[r²SCAN+rVV10] rhombohedral PoTe (R3): volume = 36.6 Å³ per atom
[r²SCAN] orthorhombic Ir2ScCa2 (Immm): volume = 22.2 Å³ per atom
[r²SCAN+rVV10] hexagonal ZrBa3Se5 (P6_3/mcm): volume = 28.4 Å³ per atom
[r²SCAN] CoGeO3(OH) (Pm), no spin: volume = 8.0 Å³ per atom